Calculated properties

1T-TiTe2 [P-3m1] by r²SCAN+rVV10 -> N(E) within ~0.2 eV of EF 0.419 states/eV per atom, average electron speed at the Fermi level 4.080 10⁵ m/s
LaCuSe₂ [P6₃/mmc] by r2SCAN meta-GGA -> energy at which optical absorption first reaches 10 per micrometre 2.692 eV, optical reflectivity at a wavelength of 589 nm 20.62 %, real refractive index (589 nm) 2.664, Im(ñ) at 589 nm 0.000, real refractive index (193 nm) 1.513, Im(ñ) at 193 nm 1.774
AuIn4 [I41/a] by r2SCAN meta-GGA -> N(E) within ~0.2 eV of EF 0.384 states/eV per atom
Ba₂Cu₃O₅ [Immm] by DFT (PBEsol) -> ΔEf -1.50 eV/atom
Ti₂Ge [I4/mcm] by HSEsol -> theoretical bandgap energy 0.00 eV
MgLu₂SiO₆ [R3̄] by DFT (PBEsol) -> lowest zone-center optical phonon frequency (negative if imaginary) 88.97 cm^-1, ε∞ (isotropic average) 4.181, static refractive index n(0) averaged over directions 2.045, birefringence Δn (ne − no) -0.034
ordered Mg₀.₂₅Zn₀.₇₅Se₀.₂₅S₀.₂₅Te₀.₅ [Cm] by MACE-MPA-0 (machine-learned potential) -> compression modulus 47 GPa
SnCdO₂ [P2₁/m] by r2SCAN meta-GGA -> cell volume per atom 17.2 Å3/atom
Mg₂V₃O₈ [C2/m] by DFT (PBEsol) -> cell volume per atom 10.2 Å3/atom
Ca2BiPO6 [Cmc21] by DFT (PBEsol) -> ΔEf -2.61 eV/atom
Mn₂Ga₂Si [P3̄m1], ferromagnetically ordered by mBEEF (remark: doubtful: it includes the strain energy of another functional's geometry) -> ΔEf -0.10 eV/atom
Ag₂ZnGeSe₃Te [Cm] by rev-vdW-DF2 (remark: doubtful: it includes the strain energy of another functional's geometry) -> ΔEf -0.21 eV/atom